1. isolated slab with 6 metal-atom layers built from bulk ferroelectric Pca21 HfO2 in the (001) orientation, polar axis ∥ c, per 1×2 cell of 52 Å²: 2 OH⁻ on the positive face, 2 H⁺ on the negative face, 2 Sc-for-Hf substitutions, 1 O vacancy, with Sc in the surface cation layer at the positive end of the polarization: r²SCAN on r²SCAN+rVV10 geometries (remark: not checked against measurements) solution energy (taking up bixbyite Sc2O3 and giving off monoclinic HfO2) 0.025 eV per Sc